Computed values

| compound | space group | functional | result |
|---|---|---|---|
| C20H16N14Ni | P-1 | r²SCAN+rVV10 shifted to the HSE06 gap | n(589 nm) at 39° from the a axis 1.75; n(589 nm) at 28° from the b axis 1.77; n(589 nm) at 7° from c 1.86 |
| LiCo2TeO6 | P1 | r²SCAN+U shifted to the HSE06 gap | n(589 nm) at 56° from the a axis 2.36; n(589 nm) at 37° from the b axis 2.44; n(589 nm) at 31° from c 3.06 |